Computed values

Within PET-MAD-S 1.6 (machine-learned potential), the (100) surface of Sr3InAlSi2 [Imm2] (8.5 Å film) is found to have an E_surf of 0.93 J/m².
A (010) slab of SiS₂ (thickness ~12 Å, Te replacing the outermost S atoms) was studied in DFT (LDA), where its ionisation energy equals 5.59 eV.
A substitutional Ni impurity at the Co site in tetragonal UCoGa₅ [P4/mmm] (1-in-4 replacement) was studied in DFT (r2SCAN), where its electronic DOS in a window of about ±0.4 eV centered on the Fermi energy equals 0.838 states/eV per atom.
Within PET-OMat-S (machine-learned potential), tetragonal NbV₃Cr₂Co₂ [I4mm] is found to have an atomic volume of 12.8 A^3/atom.
Within PET-OMAD-S (machine-learned potential), monoclinic In₅NAs₃Sb [Cm] is found to have a formation enthalpy of -0.04 eV/atom.
Within DFT (PBEsol), a substitutional Cu impurity at the Ag site in tetragonal Ca₂AgGa₃Ge₄ [P4̄m2] (with 16.7% copper) (remark: doubtful: the cells may differ in a second way, such as a distortion that only some of them made, so their differences needn't come from the stated change) is found to have a cell parameter along the c axis of 9.989 Å, a mean dopant–neighbour distance over the 4 closest atoms of 2.453 Å and a per-atom volume change ΔV/V_0 of -0.741 %.
Within DFT (LDA), a (001)-oriented surface of tetragonal RhCo₂ [P4/nmm] (10.4 Å thick) (remark: doubtful: it includes the strain energy of another functional's geometry) is found to have an E_surf of 3.05 J/m².
Sb substituting for Al (site 3 of 3) in RuAl6 [Cmcm] (1 in 24) was studied in DFT (r2SCAN), where its electronic DOS in a window of about ±0.4 eV centered on the Fermi energy equals 0.286 states/eV per atom.
Within DFT (PBEsol), a substitutional Br impurity at the Se site (site 3 of 4) in trigonal MgPb₂Se₃ [P3̄m1] (1-in-18 replacement) is found to have a substitutional energy of -0.06 eV.
A neutral vacancy on the Ni sublattice in orthorhombic AgNi₂GaF₈ [Cmmm] (supercell of 24 atoms) was studied in DFT (PBEsol), where its calculated HOMO-LUMO gap equals 0.000 eV.
Within PET-OMAD-S (machine-learned potential), Lu3Ru2Ge3 [Cmcm] is found to have an atomic volume of 18.6 A^3/atom.
Within WC, a (110)-oriented surface of tetragonal LaYAgZn [P4mm] (10.2 Å thick) is found to have an electronic DOS in a window of about ±0.2 eV centered on the Fermi energy of 1.083 states/eV per atom.
The (101) surface of V5Se4 [I4/m] (6.2 Å film) was studied in DFT (r2SCAN), where its electronic DOS in a window of about ±0.2 eV centered on the Fermi energy equals 0.615 states/eV per atom.
A (010)-oriented surface of orthorhombic Sr₂Ir₂CuSi₃ [Amm2] (6.3 Å thick) was studied in DFT (r2SCAN), where its electronic DOS in a window of about ±0.2 eV centered on the Fermi energy equals 0.553 states/eV per atom.
Hf substituting for Nb in NbRhCuIn [F-43m] (1 in 8) was studied in MACE-MPA-0+D3(BJ) (machine-learned potential), where its substitutional energy equals -1.16 eV.
double perovskite Sr₂IrCuO₆ was studied in DFT (PBEsol) (remark: not the ground state), where its wavenumber of the lowest-lying optical phonon at the Brillouin zone centre (negative if imaginary) equals 111.6 cm-1.
tetragonal YRuSi [P4/nmm] was studied in hybrid DFT (HSE06), where its calculated energy band gap equals 0.00 eV.
Fe substituting for Mo in Ti3MoRuCo [P4mm] (1 in 4) was studied in hybrid DFT (HSE06), where its substitutional energy equals 0.08 eV.
A neutral vacancy on the Ga sublattice in tetragonal MnCo₂Ga₄ [P4/mmm] (supercell of 28 atoms) was studied in DFT (PBEsol), where its electronic DOS in a window of about ±0.4 eV centered on the Fermi energy equals 0.599 states/eV per atom, its electron spin polarization in an energy window around E_F equals -2.50 %, its total magnetization of the cell equals 0.979 Bohr magnetons and its maximum atom-resolved spin moment equals 2.488 Bohr magnetons.
Within r2SCAN+rVV10, the (11-20) surface of RhNi2Te6 [P-31m] (6.7 Å film) is found to have a calculated energy band gap of 0.00 eV.
Within MACE-MPA-0 (machine-learned potential), monoclinic Ba₅CaO₆ [C2/m] is found to have an isotropic shear modulus μ (Hill approximation) of 37.35 GPa, a VRH Young's modulus of 94.43 GPa, a frequency of the highest optical mode at Γ in the computed cell of 369.5 cm-1, an isotropic Poisson ratio (VRH) of 0.264, a longitudinal sound velocity v_l (polycrystalline) of 4.582 km/s and a polycrystalline shear wave velocity of 2.594 km/s.
A neutral Sc-on-Ga antisite defect in rhombohedral Sc₄Ru₂GaSn [R3̄m] (supercell of 32 atoms) was studied in HSEsol, where its electronic DOS in a window of about ±0.4 eV centered on the Fermi energy equals 0.423 states/eV per atom.
Se substituting for I in a sheet of RhClI2 (1 in 16) was studied in DFT (r2SCAN), where its ionisation energy equals 6.02 eV.
O substituting for N in Zr4PN2 [Cmcm] (1 in 8) was studied in DFT (PBEsol), where its electronic DOS in a window of about ±0.4 eV centered on the Fermi energy equals 0.458 states/eV per atom.
trigonal Zr₄CN₃ [P3̄m1] was studied in HSE12, where its calculated energy band gap equals 0.00 eV.
Within r2SCAN+D3(BJ)+SOC, a neutral vacancy on the Pt sublattice (site 5 of 5) in trigonal Pt₅SSe₈Te [P3m1] (45 atoms per supercell, pure elements as reference) (remark: doubtful: it includes the strain energy of another functional's geometry) is found to have a formation energy of 2.48 eV.
Within EAM (force field), tetragonal Pt₈Cu [I4/mmm] is found to have a compression modulus of 280 GPa.
The (100) surface of LaRuFeSi2 [I-4m2] (4.1 Å film) was studied in PBEsol+DMFT, where its largest lasting magnetic moment of any d shell in the paramagnetic regime equals 1.548 Bohr magnetons and its maximum instantaneous local moment of a d shell equals 2.138 Bohr magnetons.
Hg substituting for Ga in LaRh3Ga2 [P6/mmm] (5.56% Hg) was studied in SG4 (remark: doubtful), where its electronic DOS in a window of about ±0.4 eV centered on the Fermi energy equals 0.498 states/eV per atom.
The (10-11) surface of In2Au2Sn [P-3m1] (10.1 Å film) was studied in DFT (LDA) (remark: doubtful: it includes the strain energy of another functional's geometry), where its E_surf equals 0.74 J/m².
Within WC, a neutral Pt-on-Mg antisite defect (4-fold site) in monoclinic Mg₆RhPt [C2/m] (supercell of 32 atoms) is found to have an electronic DOS in a window of about ±0.4 eV centered on the Fermi energy of 0.348 states/eV per atom.
A (010)-oriented surface of monoclinic BaPt₂InSn [P2₁/m] (9.3 Å thick) was studied in WC, where its vacuum work function equals 3.26 eV.